Calculated properties

## Br₄NbRbS (100) surface (C2)
HSE06, as a correction to r2SCAN+rVV10 results
HSE06 ionisation potential (IP): 7.52 eV
depth of the HSE06 conduction band minimum below the vacuum level: 4.94 eV

## As₄Ga₄HgS (112̄0) surface (R3m)
HSE06, as a correction to r2SCAN+rVV10 results
HSE06 ionisation potential (IP): 5.41 eV
hybrid-functional (HSE06) electron affinity at the most stable facet: 4.12 eV

## CdGeLi₂O₄ (010) surface (Pmn2₁)
HSE06, as a correction to r2SCAN+rVV10 results
HSE06 ionisation potential (IP): 7.34 eV
depth of the HSE06 conduction band minimum below the vacuum level: 3.15 eV

## ordered In₀.₈₇₅Al₀.₁₂₅Sb (110) surface (F4̄3m)
HSE06, as a correction to r2SCAN+rVV10 results
HSE06 ionisation potential (IP): 4.85 eV
hybrid-functional (HSE06) electron affinity at the most stable facet: 4.00 eV

## Ni₂O₆SbSc (112̄0) surface (R3)
HSE06, as a correction to r2SCAN+U+rVV10 results
remark: from the mean of two faces 0.3 eV apart
HSE06 ionisation potential (IP): 8.03 eV
hybrid-functional (HSE06) electron affinity at the most stable facet: 3.55 eV

## BeGeN2 (Pna21), (010) surface, atoms: as cut
HSE06, as a correction to r2SCAN+rVV10 results
HSE06 ionisation potential (IP): 6.36 eV
depth of the HSE06 conduction band minimum below the vacuum level: 1.30 eV

## Sb8Se3S9 (P-1), (001) surface, atoms: as cut
HSE06, as a correction to r2SCAN+rVV10 results
HSE06 ionisation potential (IP): 5.57 eV
depth of the HSE06 conduction band minimum below the vacuum level: 3.95 eV

## BO₆Sc₃ (021) surface (Pnma)
HSE06, as a correction to r2SCAN+rVV10 results
remark: about 2.1 eV less on a face of like energy
HSE06 ionisation potential (IP): 8.49 eV
hybrid-functional (HSE06) electron affinity at the most stable facet: 2.31 eV

## scheelite-type BaWO4 (I41/a), (001) surface
HSE06, as a correction to r2SCAN+rVV10 results
HSE06 ionisation potential (IP): 8.08 eV
hybrid-functional (HSE06) electron affinity at the most stable facet: 1.67 eV

## GaSiO3 (C2/c), (100) surface
HSE06, as a correction to r2SCAN+rVV10 results
HSE06 ionisation potential (IP): 6.01 eV
hybrid-functional (HSE06) electron affinity at the most stable facet: 1.78 eV

## chalcopyrite copper gallium telluride (110) surface (I4̄2d)
HSE06, as a correction to r2SCAN+rVV10 results
HSE06 ionisation potential (IP): 5.14 eV
hybrid-functional (HSE06) electron affinity at the most stable facet: 3.76 eV

## AlAsSZn (112̄0) surface (R3m)
HSE06, as a correction to r2SCAN+rVV10 results
HSE06 ionisation potential (IP): 5.82 eV
hybrid-functional (HSE06) electron affinity at the most stable facet: 3.48 eV